Calculations on aluminum-site molybdenum in corundum (aluminum(III) oxide) (chemical potentials referenced to the elemental phases) with rev-vdW-DF2 with HSE06 band edges (remark: not checked against measurements) yield a midgap formation energy of 6.02 eV and a most stable charge state with the Fermi level at midgap of 0.00 e. With rev-vdW-DF2//r2SCAN+rVV10, we obtain for WF6 on an initially clean (110) surface of InP (non-dissociative adsorption, θ = 0.68 nm⁻²) (remark: the same calculation in r2SCAN+rVV10 missed its lab check) an E_ad (negative values indicate attraction to the surface) of -0.57 eV. Calculations on gaseous Ir(thd) (name: (2,2,6,6-tetramethyl-3,5-heptanedionato)iridium) with ωB97M-V//ωB97X-D3(BJ) yield an iridium 5d content of the orbital vacated by vertical electron removal of 74 %, an iridium 6s content of the orbital vacated by vertical electron removal of 23 % and an RMS radius of the vertically ionized orbital of 1.3 angstrom. With CCSD(T)//ωB97X-D3(BJ), we obtain for the gas-phase ion-pair formation e⁻ + ZrCpF → ZrCp⁺ + F⁻ + e⁻ (remark: not checked against measurements) a reaction threshold energy from thermochemistry at 0 K of 9.10 eV. Calculations on the gas-phase dissociative ionization e⁻ + MoH2F4 → MoHF4 + H⁺ + 2 e⁻ with r2SCAN-D4//ωB97X-D3(BJ) (remark: not checked against measurements) yield a reaction threshold energy from thermochemistry at 0 K of 15.32 eV. Calculations on Si–N bond cleavage in Si(CH2SiH3)(OH)2-NHSiH3 (a cluster model of SiCN) by F⁻ in aqueous solution (associative pathway, 3 additional explicit waters, etchant concentration 1 mol/L) with LC-ωPBE-D3(BJ)/SMD//B3LYP-D4 (remark: this method missed its lab check; ωB97M-V's Si-N barriers are far below those from measured etch rates) yield a ΔG‡(25 °C, largest rise from reactants or any earlier minimum) of 85.6 kJ mol⁻¹ and a log10(k_Eyring/s⁻¹) per bond at 25 °C with 1 mol/L etchant of -2.2. Calculations on the (0001) TB in WC (WC type) with GGA-PBEsol (remark: not checked against measurements) yield a W_sep (work of separation) of 9.66 J/m². With r2SCAN with semicore states, we obtain for the 24 In atoms in a-InGaZnO4 obtained at a quenching rate of 270 K ps⁻¹ (pristine, quenched model 7) (remark: such values missed their lab check, which had only other elements; a learned potential made the glass) an average magnitude of the ¹¹⁵In quadrupole coupling constant C_Q over all In atoms of 225 MHz, a ¹¹⁵In QCC C_Q (mean magnitude over the 9 atoms with an oxygen coordination number of 5) of 250 MHz and a ¹¹⁵In QCC C_Q (mean magnitude over the 13 atoms with an oxygen coordination number of 6) of 207 MHz. Calculations on the reaction [C4H11N]* + MoCl5 → [C4H11N]·MoCl5 at a full inhibitor layer of butylamine (bound by BuNH2 → C4H11N*; 1.7 per nm²) on amorphous Si3N4 with 4.3 NH2 and 4.3 NH per nm² (1.16 nm² cell) with HSE06-D3(BJ)//r2SCAN+rVV10 (remark: not checked against measurements; its edge-sharing tetrahedra may be unusually reactive; one patch of a glass that a learned potential made; the slab has a lower form) yield a reaction energy from the separated reactants to the separated products of -0.50 eV. With HSE06 on r2SCAN+rVV10 geometries, we obtain for a free-standing (001) film of 6 cation layers cut from polar orthorhombic (Pca21) HfO2 (polar axis c, bare, faces named by its polarization as cut) (remark: not checked against measurements; the film left that phase as it relaxed, and what it became depends on the search) a surface excess energy per unit area relative to the parent crystal, averaged over both sides of 1.376 J/m², an energy measured from that of the bulk P21/c monoclinic structure of 447.5 meV per cation and a vacuum level of the positively polarized surface relative to the negatively polarized surface of 0.00 eV. With PBEsol + Landauer transport, we obtain for the fcc Cu(111) / D023 Al3Zr(114) junction (listed from the bottom up, matched at 22:2 surface cells, strained by up to 2.1%, each crystal's close-packed rows turned from the last one's by 7°) (remark: the same calculation in r2SCAN missed its lab check on sharp joins of pure metals; an idealized interface) a specific resistance of 1.70 fΩ m², a mean electron reflectivity seen from the lower Cu of 74.2 %, a mean R for electrons entering the interface from the upper Al3Zr of 23.8 % and an area-normalised Landauer conductance, G/A of 0.2886 ×10¹⁵ S/m². Calculations on barium-site hafnium in tetragonal barium metatitanate with r²SCAN (remark: the perfect host is probably unstable at 0 K) yield a r_min(Hf–O), charge state q = +2 of 2.01 angstrom and a Δr(Hf) from the lattice site, q = +2 of 0.87 angstrom. With r2SCAN (VASP), we obtain for interstitial Li at the intrinsic stacking fault on (111) in SiC [F-43m] (charge +1) a Bader charge of Li at the lowest-energy site in the fault of 0.8 e, a closest lithium–carbon contact at the energetically preferred site inside the fault of 1.946 angstrom, a Bader charge on Li in the bulk-like region far from the fault of 0.8 e and a d_min(Li–C) far from the fault of 1.891 angstrom. Calculations on Mn on Ga's site at the Ga core of the 30° Shockley partial in GaAs [F-43m] (Burgers vector 1/6⟨112⟩, line along ⟨110⟩, glide plane (111), core structure: glide set, with its core atoms paired along the line, one defect per 16.0 Å of line) with r²SCAN (remark: this method missed its lab check in Si) yield a dislocation binding energy of the defect with charge 0, positive if attractive of 0.47 eV. Calculations on W(CH3)4* → W(CH3)3* + CH3* on Si-terminated tetragonal WSi2(112) with r2SCAN+rVV10//rev-vdW-DF2 (remark: this method puts whole depositions too far uphill) yield an energy change of the surface reaction, each species adsorbed on its own of -1.14 eV. With LAK on r2SCAN geometries, we obtain for a Zn atom (bonded to 4 O; 3.78 Å from the defect) at interstitial H (charge -1; as a hydroxyl; nearest metals Zn at 2.3 Å, In at 2.6 Å, In at 2.8 Å, Zn at 2.9 Å and In at 2.9 Å) in amorphous 5:1:6 indium-gallium-zinc oxide (remark: such values missed their lab check; a learned potential made the glass; it may ionize in a larger cell; metals trap two of the electrons, and in HSE06 such forms are almost never as stable as charge +1; the sign means little, as η is near 1) a ⁶⁷Zn quadrupole coupling C_Q (eQV_zz/h) of 12.3 MHz. With transition-state theory with Eckart tunneling on PBE0-D3(BJ)//ωB97X-D3(BJ), we obtain for the vapor-phase oxidative addition (OA) step CoCl2 + SiH4 → CoH(SiH3)Cl2 (remark: the same calculation in ωB97M-V missed its lab check on rates; a lower saddle may exist; part of the path wasn't followed, so the barrier may be higher; needs a change of spin, so may be far slower; may be far slower at low pressure; a path in another spin may be far faster) a log10 of the rate constant in cm³ molecule⁻¹ s⁻¹ (100 °C, sextet path, high-pressure limit) of -61.3, a log10 of the rate constant in cm³ molecule⁻¹ s⁻¹ (200 °C, sextet path, high-pressure limit) of -50.7, a log10 of the rate constant in cm³ molecule⁻¹ s⁻¹ (300 °C, sextet path, high-pressure limit) of -43.7 and a log10 of the rate constant in cm³ molecule⁻¹ s⁻¹ (400 °C, sextet path, high-pressure limit) of -38.8. With HSE06 on r2SCAN geometries, we obtain for an In atom (bonded to 5 O and 2 H; to 5 O without the defect; 2.26 Å from the defect) at an O vacancy holding two H (charge 0; as two H on metals; the missing O was bonded to 3 In and 1 Ga; nearest metals Ga at 1.9 Å, In at 2.3 Å, In at 2.3 Å, In at 2.4 Å and In at 3.5 Å) in amorphous In-Ga-Zn oxide (In:Ga:Zn = 5:1:3) (remark: such values missed their lab check, which had only other elements; a learned potential made the glass) a ¹¹⁵In quadrupole coupling C_Q (eQV_zz/h) of -306 MHz. Calculations on Mo in place of one Co atom 0.1 Å below the Co/Si-terminated CoSi(100) surface with rev-vdW-DF2 (remark: this method missed its lab check on pure metals) yield a segregation energy relative to the equivalent site 4.3 Å below the surface (negative if this site is favored) of -0.59 eV. Calculations on the reaction H2 → H* + H* on clean (110) facet of Mo (A = 1.12 nm², P = 10 Pa) with transition-state theory on optB88-vdW//r2SCAN+rVV10 (remark: r2SCAN+rVV10 missed its lab check on barriers) yield a log10 of the first-order rate constant for reaction of the adsorbed species, in s⁻¹, at 250 °C of 12.7, a log10 of the reverse rate constant in s⁻¹ at 250 °C of 4.1 and a log10 of the fraction of impinging molecules that react at 250 °C of 0.0. Measurements on ZrN (Fm-3m) find a formation enthalpy of -88 kcal/mol (rock-salt, 298 K). With optB86b-vdW on r2SCAN geometries, we obtain for zirconium(III) nitride [Fm-3m] a heat of formation of -1.95 eV per atom. With PBE0-D3(BJ)//ωB97X-D3(BJ), we obtain for (SiH3)2O → SiH3 + SiH3O (gas phase) (remark: not checked against measurements) a bond dissociation energy D_0 of 5.21 eV. Calculations on an O atom (bonded to 1 Si at 1.69 Å and 2 Hf at 2.12 Å; 2.8 Å from the defect's centre; 0.1 Å into the monoclinic HfO2 from the interface) at interstitial H (charge -1; 2.3 Å into the amorphous SiO2 from the interface) in a stack of m-HfO2(001) on a-SiO2 with HSE (remark: one small model of the interface; includes a wider rearrangement of the stack; atoms move off their sites) yield a net charge on O from ground-state IAO population analysis of -0.83 e. Calculations on Br atom loss from gaseous WClBr4 to form WClBr3 with ωB97M-V//ωB97X-D3(BJ) (remark: not checked against measurements) yield a bond dissociation energy D_0 of 1.84 eV. Calculations on the etch step (*O)3SiH + HCl(g) → (*O)2SiHCl + *OH (HCl breaking the Si-O back bond) on single-silanol-terminated (101) surface of α-cristobalite SiO2 with a hydroxyl density of 4.9 nm⁻² (periodic slab with a lateral area of 1.63 nm²) with transition-state theory on HSE06-D3(BJ)//r2SCAN+rVV10 (remark: r2SCAN+rVV10 missed its lab check on barriers) yield a log10 of the reaction rate per free site in s⁻¹ from the gas phase at 1 Torr and 25 °C of -16.2, a log10 of the reaction rate per free site in s⁻¹ from the gas phase at 1 Torr and 250 °C of -8.3, a log10 of the reaction rate per free site in s⁻¹ from the gas phase at 1 Torr and 600 °C of -4.0, a log₁₀ of the surface reaction rate constant k (s⁻¹) from the adsorbed state at 25 °C of -14.1, a log₁₀ of the surface reaction rate constant k (s⁻¹) from the adsorbed state at 250 °C of -2.9 and a log₁₀ of the surface reaction rate constant k (s⁻¹) from the adsorbed state at 600 °C of 3.1. With transition-state theory on ωB97M-V//PBE0-D3(BJ), we obtain for the gas-phase reaction Fe(acac)3 + NH3 → Fe(NH2)(acac)2 + Hacac (acac: acetylacetonato) (remark: not checked against measurements; the saddle lies below the separated products; a ground state's spin is unsure; a lower saddle may have been missed; the barrier from the reactants' complex may be much higher) a log10(k′/s⁻¹), with k′ the pseudo-first-order rate constant at 100 Pa co-reactant and 200 °C of -7.0, a log10(k′/s⁻¹), with k′ the pseudo-first-order rate constant at 100 Pa co-reactant and 300 °C of -5.4 and a log10(k′/s⁻¹), with k′ the pseudo-first-order rate constant at 100 Pa co-reactant and 400 °C of -4.2. With r2SCAN ΔSCF, we obtain for the nitrogen interstitial in ordered Hf0.5Zr0.5O2 [Pc] (polar orthorhombic phase, Hf and Zr in alternate (001) planes, charge +3, atom: O with 1 N at 1.43 Å, 2 Hf at 2.17 to 2.61 Å and 1 Zr at 2.39 Å, 1.4 Å from the defect) (remark: such values missed their lab check) an oxygen 1s core-electron binding energy minus its value at the same site in the defect-free lattice of 3.55 eV, an O 1s BE shift referenced to the mean over O sites in the pristine host of 3.33 eV, an O 1s initial-state CLS vs. the equivalent site in defect-free bulk of 3.41 eV and a final-state contribution to the O 1s core-level shift relative to the same site in the perfect crystal of 0.14 eV. With DD-PBE0 on HSE06 geometries, we obtain for As on Si's site next to interstitial N in diamond cubic Si [Fd-3m] (charge +1, spin 1/2, about C1 symmetry, nucleus: Si with 4 Si at 2.37 to 2.46 Å, 3.3 Å from the atom with the most spin) (remark: this charge is never the stable one) a Voronoi spin population of the atom of 0.058 electrons. With rev-vdW-DF2, we obtain for an ordered monolayer of the phosphonic acid C2H7O3P (R-PO(OH)2 → RPO3H* + H*, R = ethyl, H* on a surface anion) on pristine anatase TiO2(101) (3.45 molecules per square nanometre, with 2 in the computational cell) (remark: not checked against measurements) a grafting energy per molecule from the vapour onto the ungrafted surface (favourable when negative) of -2.29 eV and a ΔE_rxn per unit area (vs uncoated surface + gas, negative if exothermic) of -7.9 eV/nm². With rev-vdW-DF2, we obtain for Mo/N-terminated β-Mo2N(001) with adsorbed Mo(HBr)(NH2)Br (remark: some starts fell apart, so it may be short-lived) a shortest molybdenum-molybdenum bond from adsorbate to surface of 2.27 angstrom, a shortest Br–Mo bond length between adsorbate and surface of 2.64 angstrom, a shortest N–Mo bond length between adsorbate and surface of 2.14 angstrom, a longest Mo-Br bond length in the adsorbate of 2.74 angstrom, a bromine–hydrogen bond length in the adsorbate of 1.47 angstrom and a molybdenum–nitrogen bond length in the adsorbate of 2.10 angstrom. With rev-vdW-DF2, we obtain for cyclo[C(C(C)(CH2))CHCHC(CO)CHCH] adsorbed on Ru(10-11) a shortest C–Ru bond length between adsorbate and surface of 2.03 angstrom, a shortest O–Ru bond length between adsorbate and surface of 2.13 angstrom, a length of the longest C-C bond within the adsorbed species of 1.48 angstrom and a carbon–oxygen bond length in the adsorbate of 1.36 angstrom. With transition-state theory on r2SCAN+rVV10, we obtain for bis(2,4-dimethylpentadienyl)ruthenium adsorbed on clean (110) facet of W (lateral cell area: 1.13 nm²) (remark: crowded by its periodic images; the adsorbed molecule has a nearly broken bond) an E_a(molecular desorption, 250 °C) in the Arrhenius rate law of 5.67 eV, a log10(ν_des / s⁻¹) for desorption of the intact molecule at 250 °C of 19.1, a common logarithm of k_des in s⁻¹ for the molecularly adsorbed species leaving intact at 150 °C of -48.5, a common logarithm of k_des in s⁻¹ for the molecularly adsorbed species leaving intact at 250 °C of -35.5, a common logarithm of k_des in s⁻¹ for the molecularly adsorbed species leaving intact at 350 °C of -26.8 and a common logarithm of k_des in s⁻¹ for the molecularly adsorbed species leaving intact at 450 °C of -20.5.